Simulation summary

Sc6GeSe5 (space group C2/m) by linear response in r²SCAN → electron-phonon coupling λ 0.37
tetragonal Mg2N4SiSn (space group I-42m, tetragonal), (111) face by r2SCAN meta-GGA (remark: may be polar) → surface energy 2.26 J/m2
rhombohedral CuFeO2 by Boltzmann equation in r²SCAN+U → mean width of the phonons, as a share of their frequency, in r2SCAN+U at 300 K 2.0 %
hexagonal GaMgNd (space group P-62m, hexagonal) by r2SCAN meta-GGA → density 5.45 g/cm³, energy above competing phases -60 meV/atom, states at Fermi level 0.11 per eV per atom
Na2Pd6P (space group Fm-3m) by isotropic Eliashberg theory in r²SCAN → superconducting temperature by isotropic Eliashberg theory 0.0 K
rhombohedral AsNThZn (space group R-3m, rhombohedral) by HSE06 with spin-orbit coupling where it matters, over all directions → mean electron mass 0.44 m_e
hexagonal Rb3S2Se (space group P-62m, hexagonal) by phonons at Γ and the response to a field (r²SCAN+rVV10) → static permittivity, as AMSET was given it 5.4, polar phonon's effective energy 18 meV
tetragonal BaGe2P2 (space group P4_2mc, tetragonal), (110) face by r²SCAN+rVV10 (remark: may be polar) → surface energy 0.90 J/m2
rhombohedral Nb13Pd3 (space group R-3m, rhombohedral), spin-orbit: if heavy by r2SCAN meta-GGA → resistivity at 300 K of a square wire 8 nm wide in r2SCAN, with any correction for spin-orbit coupling 40.5 μΩ cm
hexagonal CeCu2Zn3 (space group P6/mmm, hexagonal) by r2SCAN meta-GGA → computed band gap 0.00 eV
cubic perovskite AgF3Mg by r²SCAN+rVV10 → energy of formation -2.79 eV/atom
hexagonal B2LaRh3 (space group P6/mmm, hexagonal), spin-orbit: if heavy by anisotropic Eliashberg theory in r²SCAN → superconducting temperature by anisotropic Eliashberg theory in r2SCAN, with any correction for spin-orbit coupling 7.4 K
tetragonal CaHfPt2 (space group P4/mmm, tetragonal) by r2SCAN meta-GGA → bulk modulus 107 GPa
monoclinic KP2S6Sb (space group P2_1, monoclinic) by r2SCAN meta-GGA → energy of formation -0.58 eV/atom
hexagonal Laves phase Fe2Sc (space group P6_3/mmc, hexagonal) by r2SCAN meta-GGA → width of the hyperbolic range of photon energy 0.00 eV, chroma C* 4, lightness L* 80, redness a* 0.00, yellowness b* 4, least plasma energy over polarisations 2.72 eV
Ag3TiTe4 (space group P-43m) by r²SCAN+rVV10 → net moment 0.00 μB/atom
triclinic O14Sb2Sr3V3 (space group P-1, triclinic) by r2SCAN meta-GGA → energy of formation -2.58 eV/atom
hexagonal NTi2Zr (space group P6_3/mmc, hexagonal) by r2SCAN meta-GGA → density 5.56 g/cm³, energy above competing phases 113 meV/atom, cohesive energy 5.96 eV/atom, states at Fermi level 1.06 per eV per atom
monoclinic Rb3S3Zr (space group C2/m, monoclinic) by r²SCAN+rVV10 → volume 33.2 Å³/atom
hexagonal In9KNi2 (space group P6/mmm, hexagonal) by r²SCAN, for the best-conducting or the mean polarisation (remark: above a zero of ε1 at 1.14 eV that is too damped to count) → energy of the lowest plasmon for the best-conducting or the mean polarisation 11.56 eV
tetragonal GeSc2Se (space group I4_1/amd, tetragonal), (001) face by r2SCAN meta-GGA → surface energy 0.75 J/m2
triclinic ordered HfGe0.125Si0.875 (space group P-1, triclinic) by r2SCAN meta-GGA → volume 17.1 Å³/atom
rhombohedral ordered Hf0.25Zr0.75N (space group R-3m, rhombohedral) by phonons alone in PBEsol, at 300 K → mean free path of electrons at 300 K 6.1 nm
rhombohedral ordered Hg0.5Cd0.5Te (space group R3m, rhombohedral) by HSE06+D3 → volume 33.4 Å³/atom